According to r2SCAN+rVV10, a Mo5Ta6Ti(110) slab in #65 has a surface energy of 3.3 J/m^2.